DFT results

formula	symmetry	method	result
Sc₃NiGa₃	C2/m, monoclinic	r²SCAN	Ga 4p electron count per atom (filled states) 2.7; mean energy of the filled gallium 4p states measured from the Fermi level -2.29 eV
Sc₂CuZn	P4/mmm, tetragonal	r²SCAN	hyperbolic bandwidth 0.00 eV; mean interband ε″ (800–2500 nm) 19
YbIrGe	Pnma, orthorhombic	r²SCAN	C_abs/V of a small sphere in water (400–700 nm) 16 μm²/μm³; C_abs/V of a small sphere in water (700–1350 nm) 6.0 μm²/μm³
Ca2Au3InGe4	P-4m2	r²SCAN	lightness in the CIE L*a*b* color space 76; colour parameter a* 1; colour coordinate b* 0.00; C* value in CIELAB color space 1
ScSi2	Cmcm	r²SCAN	shear modulus G 74.3 GPa; Young's modulus 176 GPa; negative ratio of transverse to axial strain 0.19; calculated density 3.32 g/cc; bulk modulus B 88.1 GPa; universal elastic anisotropy index 1.0
Li₄SnRuO₆	C2, monoclinic	r2SCAN shifted to the HSE06 gap	refractive index n (λ → ∞) 2.17; optical permittivity ε_opt 4.73; refractive index at 589 nm 3.29; static electronic birefringence 0.396; refractive-index anisotropy at 589 nm 2.451; energy at which direct absorption first reaches 1 per micrometre 2.07 eV
SrPdP₂O₇	Imma, orthorhombic	HSE	calculated smallest direct gap 2.55 eV; calculated band-gap energy (incl. SOC) 2.55 eV
BiMoF₆	R3̄, rhombohedral	r2SCAN+U	modulus of the Mo atomic spin moment with SO coupling 1.76 μB; spin contribution to the total magnetic moment with SOC 2.99 μB per formula unit